Calculations on Ba2IInO3 (P4/nmm) with HSE06 hybrid DFT yield a calculated least direct gap of 2.97 eV, a calculated band gap with spin-orbit coupling of 2.61 eV and a calculated least direct gap with spin-orbit coupling of 2.61 eV.

With HSE06 hybrid DFT, we obtain for BiBr6Y (C2) a calculated least direct gap of 4.43 eV, a calculated band gap with spin-orbit coupling of 3.20 eV and a calculated least direct gap with spin-orbit coupling of 3.28 eV.

With HSE06 hybrid DFT, we obtain for C7H4BrN3O2 (P2_1/c) a calculated least direct gap of 2.56 eV and a calculated band gap with spin-orbit coupling of 2.56 eV.

Calculations on C9H18N2O3S (P2_1) with HSE06 hybrid DFT yield a calculated least direct gap of 6.30 eV and a calculated band gap with spin-orbit coupling of 6.26 eV.

With HSE06 hybrid DFT, we obtain for B6GaO12PZn3 (R3m) a calculated least direct gap of 5.74 eV and a calculated band gap with spin-orbit coupling of 5.74 eV.

With r²SCAN+rVV10, we obtain for Cl8Cu2HfRb (P-1) a calculated least direct gap of 0.50 eV and a calculated band gap with spin-orbit coupling of 0.48 eV.

Calculations on potassium magnesium trichloride (KMgCl3) (Pm-3m) with HSE06 hybrid DFT yield a calculated least direct gap of 6.28 eV and a calculated band gap with spin-orbit coupling of 5.81 eV.

With HSE06 hybrid DFT, we obtain for Ag3Se3Y (R-3) a calculated least direct gap of 1.61 eV, a calculated band gap with spin-orbit coupling of 1.49 eV and a calculated least direct gap with spin-orbit coupling of 1.49 eV.

Calculations on Sr2MnHfSe5 (Cmc21) with r²SCAN+rVV10 yield a calculated least direct gap of 1.00 eV and a calculated band gap with spin-orbit coupling of 0.86 eV.

With HSE06 hybrid DFT, we obtain for Cs3F7Ru (P4/mbm) a calculated least direct gap of 2.47 eV.

Calculations on C14H16N2O4 (Pc) with HSE06 hybrid DFT yield a calculated least direct gap of 4.61 eV and a calculated band gap with spin-orbit coupling of 4.29 eV.

With r²SCAN+U, we obtain for CsF6MoRb2 (P2_1/c) a calculated least direct gap of 3.92 eV.

With r²SCAN+rVV10, we obtain for C8H20N4P2S2 (P2_1/c) a calculated least direct gap of 3.03 eV.

Calculations on Al2F9Sc (P-3m1) with HSE06 hybrid DFT yield a calculated least direct gap of 9.35 eV and a calculated band gap with spin-orbit coupling of 9.31 eV.

With r²SCAN+rVV10, we obtain for GeI4O12 (P-1) a calculated least direct gap of 3.62 eV and a calculated band gap with spin-orbit coupling of 3.33 eV.

With HSE06 hybrid DFT, we obtain for Ca2HfSe4 (Pbam) a calculated least direct gap of 1.75 eV, a calculated band gap with spin-orbit coupling of 1.67 eV and a calculated least direct gap with spin-orbit coupling of 1.67 eV.